First-principles data

CaPtIn4 (space group Cmcm); DFT-r2SCAN; electronic DOS at the Fermi energy 0.30 per eV per atom
hexagonal CrPd5 (space group P-62m); DFT-r2SCAN; electronic DOS at the Fermi energy 1.35 per eV per atom
orthorhombic Sc3Ni4Sn2Si2 (space group Immm); DFT-r2SCAN; electronic DOS at the Fermi energy 0.43 per eV per atom
tetragonal Sr2RhZn3Sn4 (space group P-4m2); DFT-r2SCAN; electronic DOS at the Fermi energy 0.45 per eV per atom
Ba3AgIn3 (space group C2/m); DFT-r2SCAN; electronic DOS at the Fermi energy 0.98 per eV per atom
rhombohedral Mg12Ga6Sn (space group R-3); DFT-r2SCAN; electronic DOS at the Fermi energy 0.35 per eV per atom
monoclinic YbCo(OH)2Cl2 (space group Pm); r2SCAN+U+rVV10; electronic DOS at the Fermi energy 0.85 per eV per atom
tetragonal Ca2Ag4InGa3 (space group P-4m2); DFT-r2SCAN; electronic DOS at the Fermi energy 0.45 per eV per atom
Mg2Ni2AgZn5 (space group P4/mbm); DFT-r2SCAN; electronic DOS at the Fermi energy 0.38 per eV per atom
tetragonal NbW4Si10 (space group I4/mmm); DFT-r2SCAN; electronic DOS at the Fermi energy 0.15 per eV per atom
orthorhombic La12Cu5Sn (space group Immm); DFT-r2SCAN; electronic DOS at the Fermi energy 0.96 per eV per atom
monoclinic Ni3S (space group C2); DFT-r2SCAN; electronic DOS at the Fermi energy 0.76 per eV per atom